DFT results

Ti7Bi intermetallic (I4/mmm), V_Ti^{0} defect (next to 4 Bi and 8 Ti), supercell size: 32 atoms; r²SCAN; average outward breathing displacement of the defect's nearest neighbours: -0.003 Å; largest displacement of a host atom: 0.074 Å
gold indium antimonide (Au4In2Sb) (P21/m), V_In^{0} defect (8-fold site), supercell size: 28 atoms; r²SCAN; average outward breathing displacement of the defect's nearest neighbours: -0.012 Å; largest displacement of a host atom: 0.407 Å
cesium rubidium telluride (CsRbTe) (P4/nmm), Rb_Cs^{0} defect, supercell size: 24 atoms; r²SCAN; average outward breathing displacement of the defect's nearest neighbours: -0.052 Å; largest displacement of a host atom: 0.052 Å
GeSi3 (P-4m2), V_Si^{0} defect (site 5 of 5), supercell size: 48 atoms; r²SCAN; average outward breathing displacement of the defect's nearest neighbours: -0.069 Å; largest displacement of a host atom: 0.097 Å
Sm3AlC (Pm-3m), neutral C vacancy, 40-atom cell; PBEsol; average outward breathing displacement of the defect's nearest neighbours: 0.065 Å; largest displacement of a host atom: 0.065 Å
cadmium iodide (CdI3) (C2), V_I^{0} defect (site 1 of 4), supercell size: 32 atoms; r²SCAN; average outward breathing displacement of the defect's nearest neighbours: 1.140 Å; largest displacement of a host atom: 1.217 Å
La2PoH4 (R-3m), V_Po^{0} defect, supercell size: 49 atoms; r²SCAN; average outward breathing displacement of the defect's nearest neighbours: -0.022 Å; largest displacement of a host atom: 0.085 Å
palladium bismuth selenide (Pd5BiSe) (P4/mmm), Pd_Bi^{0} defect, supercell size: 28 atoms; r²SCAN; average outward breathing displacement of the defect's nearest neighbours: -0.062 Å; largest displacement of a host atom: 0.068 Å
Ga7NP2As4 (P1), neutral Ga vacancy (site 4 of 7), 28-atom cell; r²SCAN; average outward breathing displacement of the defect's nearest neighbours: -0.251 Å; largest displacement of a host atom: 0.740 Å
cadmium mercury zinc telluride (CdHg2ZnTe4) (P1), V_Cd^{0} defect, supercell size: 32 atoms; r²SCAN; average outward breathing displacement of the defect's nearest neighbours: -0.281 Å; largest displacement of a host atom: 0.357 Å
Zr2Cu2Ga3 intermetallic (P21/m), Cu_Ga^{0} defect (3-fold site), supercell size: 28 atoms; r²SCAN; average outward breathing displacement of the defect's nearest neighbours: -0.040 Å; largest displacement of a host atom: 0.071 Å
potassium copper hydride (KCuH2) (C2/m), V_Cu^{0} defect, supercell size: 32 atoms; r²SCAN; average outward breathing displacement of the defect's nearest neighbours: 0.272 Å; largest displacement of a host atom: 0.413 Å